r²SCAN predicts that trigonal Hf2N2S (P-3m1, No. 164) (+2.25% axial strain in the [0001] direction) has a strain averaged over the two transverse directions of -0.468 %.
HISS predicts that orthorhombic GeHfPdSi (Pmn21, No. 31) has a calculated energy band gap of 0.00 eV.
HSE06+D3(BJ) predicts that monoclinic C2MgN2S2 (P21/c, No. 14) (in the unit cell of C2HgN2S2) has a calculated minimum direct energy gap of 4.399 eV.
r²SCAN gives trigonal Hg4STe3 (P3m1, No. 156) a lowest optical phonon frequency at Γ (imaginary shown as negative) of 14.05 1/cm.
HSE predicts that W2MnS4Se2 (P3m1) (remark: not the ground state; doubtful: it includes the strain energy of another functional's geometry) has a formation energy per atom of -0.67 eV/atom.
GGA-PBEsol gives Ti2VMoN2 (Imm2) a formation energy per atom of -1.07 eV/atom.
GGA-PBEsol gives hexagonal SiTa (P-6m2, No. 187) an electronic DOS in a window of about ±0.2 eV centered on the Fermi energy of 0.391 states/eV per atom and a mean Fermi velocity ⟨vF⟩ of 6.777 10⁵ m/s.
HSE gives orthorhombic In3Ni3Rh3ScY2 (Imm2, No. 44) (+1% (010) biaxial strain) an electronic DOS in a window of about ±0.4 eV centered on the Fermi energy of 0.470 states/eV per atom, a strain energy Es of 2.517 meV per atom and a direction-averaged in-plane stress σip (positive for tension) of 2.190 GPa.